crystal  space group  case  method  remark  result
HfZrO4  Pc  Ga on Hf's site next to a vacancy of O, on the O site with 2 Hf + 1 Zr neighbours at a mean 2.11 Å, net spin 1 μB at charge +2 and 0 μB at charge +1  DFT (r2SCAN)  one charge would lose its carrier to a band; such energies were too low in their lab check  classical (Franck-Condon) emission energy for radiative electron capture at charge +2 3.45 eV
bixbyite In2O3  Ia-3  Ti on In's site next to a vacancy of In, on the In site with 6 O neighbours at a mean 2.18 Å and the In site with 6 O neighbours at a mean 2.19 Å, net spin 1 μB at charge -1 and 0 μB at charge -2, in a metastable form at charge -1  DD-r²SCAN  one charge is never the lowest (negative U); such values missed their lab check  classical (Franck-Condon) emission energy for radiative electron capture at charge -1 0.26 eV; optical ionization energy (vertical) for electron detrapping from charge -2 2.59 eV
4H-carborundum  -  Mg on the Si site complexed with Si on the C site, on the quasi-cubic site of C and the quasi-cubic site of Si, net spin 1 μB at charge +1 and 0 μB at charge 0, in a metastable form at charge +1  hybrid DFT (HSE06)  one charge is never the lowest (negative U); such energies were too low in their lab check  classical (Franck-Condon) emission energy for radiative electron capture at charge +1 2.17 eV; optical ionization energy (vertical) for electron detrapping from charge 0 2.94 eV; vertical emission energy for recombination of a valence band hole with the defect in charge state 0 0.20 eV; vertical absorption energy for exciting a valence band electron to the defect at charge +1 0.97 eV
elemental silicon-I  -  substitutional Sb complexed with a Si self-interstitial, net spin 1 μB at charge +2 and 0 μB at charge +1  DD-r²SCAN  it has rearranged away from the named sites; the pair isn't bound at some charges; such values missed their lab check  classical (Franck-Condon) emission energy for radiative electron capture at charge +2 0.72 eV; optical ionization energy (vertical) for electron detrapping from charge +1 1.07 eV; vertical emission energy for recombination of a valence band hole with the defect in charge state +1 0.08 eV; vertical absorption energy for exciting a valence band electron to the defect at charge +2 0.43 eV
A-lanthanum sesquioxide  -  Ti on the La site, net spin 1 μB at charge 0 and 0 μB at charge -1, in a metastable form at charge 0  HISS  the spin is unsure; a lower electronic state was found; the host also self-traps holes; such values missed their lab check  vertical emission energy for recombination of a valence band hole with the defect in charge state -1 4.03 eV
cassiterite (tin(IV) oxide)  -  S on the O site, net spin 1 μB at charge +5 and 0 μB at charge +4  hybrid DFT (HSE06)  one charge is never the lowest (negative U); the same atoms are lower as another defect; it has rearranged away from the named sites; an unsure charge correction; such energies were too low in their lab check  classical (Franck-Condon) emission energy for radiative electron capture at charge +5 0.59 eV; vertical absorption energy for exciting a valence band electron to the defect at charge +5 2.27 eV
beta-Ga2O3  C2/m  interstitial H next to interstitial O, net spin 1 μB at charge 0 and 0 μB at charge -1, in a metastable form at charge 0  hybrid DFT (HSE06)  one charge is never the lowest (negative U); the host also self-traps holes; such energies were too low in their lab check  vertical emission energy for recombination of a valence band hole with the defect in charge state -1 0.33 eV; vertical absorption energy for exciting a valence band electron to the defect at charge 0 4.14 eV
alpha-Al2O3  R-3c  interstitial Pt, net spin 1 μB at charge -1 and 0 μB at charge -2, in a metastable form at charge -2  HISS  one charge is never the lowest (negative U); such values missed their lab check  classical (Franck-Condon) emission energy for radiative electron capture at charge -1 0.95 eV; optical ionization energy (vertical) for electron detrapping from charge -2 4.37 eV; vertical emission energy for recombination of a valence band hole with the defect in charge state -2 5.08 eV; vertical absorption energy for exciting a valence band electron to the defect at charge -1 8.49 eV
monoclinic hafnium(IV) oxide  -  C on the O site complexed with La on the Hf site, on the O site with 4 Hf neighbours at a mean 2.20 Å, net spin 0 μB at charge -1 and 1 μB at charge -2, in a metastable form at charge -1  hybrid DFT (HSE06)  a lower electronic state was found; the host also self-traps holes; such energies were too low in their lab check  vertical emission energy for recombination of a valence band hole with the defect in charge state -2 1.82 eV; vertical absorption energy for exciting a valence band electron to the defect at charge -1 3.53 eV
rutile (titanium(IV) oxide)  -  Cu on the Ti site, net spin 3 μB at charge 0 and 2 μB at charge -1  HISS  the same atoms are lower as another defect; depends on the cell's size; such values missed their lab check  classical (Franck-Condon) emission energy for radiative electron capture at charge 0 2.02 eV
zinc-blende GaAs  F-43m  Si on As's site next to a vacancy of Ga, net spin 1 μB at charge -1 and 0 μB at charge -2  hybrid DFT (HSE06)  one charge is never the lowest (negative U); such energies were too low in their lab check  classical (Franck-Condon) emission energy for radiative electron capture at charge -1 0.79 eV; optical ionization energy (vertical) for electron detrapping from charge -2 1.02 eV; vertical emission energy for recombination of a valence band hole with the defect in charge state -2 0.33 eV; vertical absorption energy for exciting a valence band electron to the defect at charge -1 0.56 eV
alpha-quartz silicon(IV) oxide  P3221, No. 154  P on the Si site complexed with Sn on the Si site, net spin 1 μB at charge 0 and 0 μB at charge -1, in a metastable form at charge 0  hybrid DFT (HSE06)  such energies were too low in their lab check  classical (Franck-Condon) emission energy for radiative electron capture at charge 0 0.96 eV; optical ionization energy (vertical) for electron detrapping from charge -1 4.40 eV; vertical emission energy for recombination of a valence band hole with the defect in charge state -1 3.42 eV; vertical absorption energy for exciting a valence band electron to the defect at charge 0 6.86 eV
InGaZnO4 (indium gallium zinc oxide)  P2/m, No. 10  Al on the Ga site complexed with a Zn monovacancy, with its cations ordered, net spin 1 μB at charge -1 and 0 μB at charge -2  HISS  one charge is never the lowest (negative U); such values missed their lab check  classical (Franck-Condon) emission energy for radiative electron capture at charge -1 0.73 eV; optical ionization energy (vertical) for electron detrapping from charge -2 3.56 eV; vertical emission energy for recombination of a valence band hole with the defect in charge state -2 0.48 eV; vertical absorption energy for exciting a valence band electron to the defect at charge -1 3.31 eV
diamond (carbon)  -  substitutional Sc, net spin 0 μB at charge +1 and 1 μB at charge 0  hybrid DFT (HSE06)  the spin is unsure; may be a broken-symmetry spin state; such energies were too low in their lab check  classical (Franck-Condon) emission energy for radiative electron capture at charge +1 4.38 eV; optical ionization energy (vertical) for electron detrapping from charge 0 4.63 eV; vertical emission energy for recombination of a valence band hole with the defect in charge state 0 0.66 eV; vertical absorption energy for exciting a valence band electron to the defect at charge +1 0.91 eV
baddeleyite (zirconium(IV) oxide)  -  Ga on the Zr site, net spin 3 μB at charge +2 and 2 μB at charge +1  hybrid DFT (HSE06)  the same atoms are lower as another defect; such energies were too low in their lab check  classical (Franck-Condon) emission energy for radiative electron capture at charge +2 3.82 eV
wurtzite AlN  P63mc  Ir on Al's site, net spin 3 μB at charge -1 and 2 μB at charge -2  hybrid DFT (HSE06)  such energies were too low in their lab check  classical (Franck-Condon) emission energy for radiative electron capture at charge -1 0.40 eV; optical ionization energy (vertical) for electron detrapping from charge -2 2.29 eV; vertical emission energy for recombination of a valence band hole with the defect in charge state -2 3.31 eV; vertical absorption energy for exciting a valence band electron to the defect at charge -1 5.20 eV